{"compound": "Ba3As2O8", "space_group": "R-3m", "method": "the RPA on the bulk modulus (on r2SCAN's orbitals)", "bulk modulus K calculated within the RPA [GPa]": 81}
{"compound": "AlHf3C", "space_group": "Cmcm", "method": "the RPA on the bulk modulus (on r2SCAN's orbitals)", "bulk modulus K calculated within the RPA [GPa]": 152}